When Ba2Br4F2Zn in P-4m2, no. 115 is calculated with DFT (r2SCAN), the calculated minimum direct band gap is 3.26 eV. We ran DFT (PBE) on CaF2-type In2Pt and found that its magnetic moment per atom is 0.00 μ_B/atom. When LiO6Si2Ti pyroxene is calculated with DFT (r2SCAN), the ΔE_f is -2.97 eV per atom. We ran PET-OMat corrected by r2SCAN on Ba2NbNdO6 in C2/m, no. 12 and found that its magnitude of the mean linear thermal expansion coefficient from 300 to 1200 K is 10.3 ×10⁻⁶ K⁻¹.